First-principles data

At the PBEsol level, a neutral native Bi interstitial in ZnBi₂O₆ [No. 162] (27 atoms per supercell) (remark: doubtful: the cells may differ in a second way, such as a distortion that only some of them made, so their differences needn't come from the stated change) shows a density of states within about 0.4 eV of the Fermi energy of 0.189 states/eV per atom.